DFT results

r²SCAN+D3(BJ)-ATM predicts that Na3InI2Cl4 (P-1) has an energy of mixing from Na3InCl6 and Na3InI6 in the R-3 structure of 20.46 meV/atom.
r²SCAN+D3(BJ)-ATM gives ClI5InNa3 (#1) an energy of mixing from Na3InCl6 and Na3InI6 in the R-3 structure of 9.156 meV/atom.